CaSn3S4 (Pm, no. 6) / r2SCAN+rVV10 / average volume per atom: 24.0 Å³/atom
C10H16FeN6O2 (Cc, no. 9) / r2SCAN+rVV10 shifted to the HSE06 gap / RI at 589 nm (30° from the c axis): 1.79 / b-axis refractive index at 589 nm: 1.98 / RI at 589 nm (vibration direction 20° from a): 2.01